Computed values

[DFT (PBEsol)] Ta2O5 [Cmmm, No. 65], biaxially strained by +2% in the (100) plane: maximum first-shell bond length around tantalum = 2.238 Å, out-of-plane strain ε⊥ for the (100) orientation = -1.374 %